{"compound": "Sr2RuCoSi2", "space_group": "P-4m2", "method": "r2SCAN", "lattice parameter a [angstrom]": 4.076, "unit-cell edge length c [angstrom]": 8.792}
{"compound": "Ga5Al3AsSb7", "space_group": "Pmm2, #25", "system": "Sn_Al center (site 2 of 3), 1-in-6 replacement", "method": "LAK", "remark": "doubtful: it includes the strain energy of another functional's geometry", "energy of substitution [eV]": 0.96}